First-principles data

Within scalar-relativistic ωB97M-V, a free pair of neutral magnesium and strontium atoms (ΔE = E_pair − ΣE_atom, lowest electronic state identified) (remark: not checked against measurements) is found to have an interaction energy (3 Å apart) of 0.672 eV, an interaction energy (3.25 Å apart) of 0.313 eV, an interaction energy (3.5 Å apart) of 0.115 eV and an interaction energy (3.75 Å apart) of 0.011 eV. a free pair of neutral cobalt and bromine atoms (ΔE = E_pair − ΣE_atom, lowest electronic state identified) was studied in scalar-relativistic MP2 (remark: not checked against measurements), where its interaction energy (0.4 Å apart) equals 2916.4 eV, its interaction energy (0.45 Å apart) equals 2064.3 eV, its interaction energy (0.5 Å apart) equals 1511.0 eV, its interaction energy (0.6 Å apart) equals 843.5 eV, its interaction energy (0.7 Å apart) equals 490.4 eV and its interaction energy (0.8 Å apart) equals 288.8 eV. Within scalar-relativistic CCSD(T), a free pair of neutral potassium and gallium atoms (ΔE = E_pair − ΣE_atom, lowest electronic state identified) (remark: not checked against measurements) is found to have an interaction energy (0.5 Å apart) of 1126.5 eV, an interaction energy (0.6 Å apart) of 601.9 eV, an interaction energy (0.7 Å apart) of 349.1 eV, an interaction energy (0.8 Å apart) of 218.5 eV, an interaction energy (0.9 Å apart) of 143.8 eV and an interaction energy (1 Å apart) of 96.79 eV. Within scalar-relativistic LDA, a free pair of neutral vanadium and lanthanum atoms (ΔE = E_pair − ΣE_atom, lowest electronic state identified) (remark: not checked against measurements) is found to have an interaction energy (0.3 Å apart) of 8082.3 eV, an interaction energy (0.35 Å apart) of 5452.2 eV, an interaction energy (0.4 Å apart) of 3839.0 eV, an interaction energy (0.45 Å apart) of 2760.2 eV, an interaction energy (0.5 Å apart) of 1981.3 eV and an interaction energy (0.6 Å apart) of 1061.6 eV. Within scalar-relativistic PBE0, a free pair of neutral niobium and gold atoms (ΔE = E_pair − ΣE_atom, lowest electronic state identified) (remark: not checked against measurements) is found to have an interaction energy (0.35 Å apart) of 10837.5 eV, an interaction energy (0.4 Å apart) of 7451.8 eV, an interaction energy (0.45 Å apart) of 5201.6 eV, an interaction energy (0.5 Å apart) of 3693.8 eV, an interaction energy (0.6 Å apart) of 2008.0 eV and an interaction energy (0.7 Å apart) of 1167.3 eV. Within scalar-relativistic LDA, a free pair of neutral xenon and mercury atoms (ΔE = E_pair − ΣE_atom, lowest electronic state identified) (remark: not checked against measurements) is found to have an interaction energy (0.4 Å apart) of 9100.6 eV, an interaction energy (0.45 Å apart) of 6380.7 eV, an interaction energy (0.5 Å apart) of 4632.2 eV, an interaction energy (0.6 Å apart) of 2597.5 eV, an interaction energy (0.7 Å apart) of 1508.7 eV and an interaction energy (0.8 Å apart) of 917.1 eV. a free pair of neutral zirconium and antimony atoms (ΔE = E_pair − ΣE_atom, lowest electronic state identified) was studied in scalar-relativistic CCSD(T) (remark: not checked against measurements), where its interaction energy (1.5 Å apart) equals 34.70 eV, its interaction energy (1.6 Å apart) equals 23.56 eV, its interaction energy (2 Å apart) equals 2.209 eV, its interaction energy (2.2 Å apart) equals -0.995 eV and its interaction energy (2.4 Å apart) equals -2.335 eV. a free pair of neutral iron and nickel atoms (ΔE = E_pair − ΣE_atom, lowest electronic state identified) was studied in scalar-relativistic r2SCAN (remark: not checked against measurements), where its interaction energy (1.2 Å apart) equals 22.73 eV, its interaction energy (1.3 Å apart) equals 12.88 eV, its interaction energy (1.4 Å apart) equals 6.773 eV, its interaction energy (1.5 Å apart) equals 2.997 eV, its interaction energy (1.6 Å apart) equals 0.693 eV and its interaction energy (1.8 Å apart) equals -1.425 eV. Within scalar-relativistic CCSD(T), an isolated pair of neutral Cd and Tl atoms (lowest electronic state found, relative to the separate atoms) (remark: not checked against measurements) is found to have an interaction energy (0.9 Å apart) of 521.1 eV, an interaction energy (1 Å apart) of 333.8 eV and an interaction energy (1.1 Å apart) of 218.2 eV. an isolated pair of neutral Al and S atoms (lowest electronic state found, relative to the separate atoms) was studied in scalar-relativistic PBE0 (remark: not checked against measurements), where its interaction energy (1.5 Å apart) equals 2.843 eV, its interaction energy (1.6 Å apart) equals -0.310 eV and its interaction energy (1.8 Å apart) equals -3.421 eV. a free pair of neutral cobalt and zirconium atoms (ΔE = E_pair − ΣE_atom, lowest electronic state identified) was studied in scalar-relativistic r2SCAN (remark: not checked against measurements), where its interaction energy (0.6 Å apart) equals 969.2 eV, its interaction energy (0.7 Å apart) equals 529.8 eV and its interaction energy (0.8 Å apart) equals 291.5 eV. a free pair of neutral thallium and lead atoms (ΔE = E_pair − ΣE_atom, lowest electronic state identified) was studied in scalar-relativistic MP2 (remark: not checked against measurements; lacks spin-orbit coupling, which matters here), where its interaction energy (1.2 Å apart) equals 179.6 eV, its interaction energy (1.3 Å apart) equals 117.1 eV, its interaction energy (1.4 Å apart) equals 75.80 eV, its interaction energy (1.5 Å apart) equals 49.07 eV, its interaction energy (1.6 Å apart) equals 31.65 eV and its interaction energy (1.8 Å apart) equals 12.71 eV. Within scalar-relativistic MP2, a free pair of neutral chromium and tungsten atoms (ΔE = E_pair − ΣE_atom, lowest electronic state identified) (remark: not checked against measurements; lacks spin-orbit coupling, which matters here; less sure, as one determinant describes the pair poorly) is found to have an interaction energy (1.8 Å apart) of -2.566 eV. a free pair of neutral beryllium and tungsten atoms (ΔE = E_pair − ΣE_atom, lowest electronic state identified) was studied in scalar-relativistic MP2 (remark: not checked against measurements; lacks spin-orbit coupling, which matters here), where its interaction energy (1.3 Å apart) equals 10.09 eV, its interaction energy (1.4 Å apart) equals 6.738 eV, its interaction energy (1.5 Å apart) equals 4.569 eV, its interaction energy (1.6 Å apart) equals 2.809 eV, its interaction energy (1.8 Å apart) equals 0.400 eV and its interaction energy (2 Å apart) equals -0.822 eV. a free pair of neutral argon and tellurium atoms (ΔE = E_pair − ΣE_atom, lowest electronic state identified) was studied in scalar-relativistic ωB97M-V (remark: not checked against measurements), where its interaction energy (1.2 Å apart) equals 80.73 eV, its interaction energy (1.3 Å apart) equals 55.09 eV, its interaction energy (1.4 Å apart) equals 37.33 eV, its interaction energy (1.5 Å apart) equals 25.22 eV, its interaction energy (1.6 Å apart) equals 17.04 eV and its interaction energy (1.8 Å apart) equals 7.878 eV. a free pair of neutral phosphorus and tungsten atoms (ΔE = E_pair − ΣE_atom, lowest electronic state identified) was studied in scalar-relativistic r2SCAN (remark: not checked against measurements; lacks spin-orbit coupling, which matters here), where its interaction energy (0.9 Å apart) equals 192.8 eV, its interaction energy (1 Å apart) equals 121.0 eV, its interaction energy (1.1 Å apart) equals 76.51 eV, its interaction energy (1.2 Å apart) equals 48.93 eV, its interaction energy (1.3 Å apart) equals 30.48 eV and its interaction energy (1.4 Å apart) equals 18.26 eV.